DFT results

1. HCOOH on CO-precovered Ir(111) (3.9 CO/nm²), 1.03 nm² of surface per periodic cell: RPBE//rev-vdW-DF2 (remark: the same calculation in rev-vdW-DF2 missed its lab check on clean surfaces) adsorption energy (negative if bound) 0.22 eV, change in adsorption energy from the clean surface (positive if weaker) 0.27 eV
2. single nitrogen atom on the (10-10) face of ruthenium: RPBE (remark: the same calculation in r2SCAN+rVV10 missed its lab check on barriers; the slab's magnetism may be an artefact) hopping diffusion barrier in the easiest direction 0.620 eV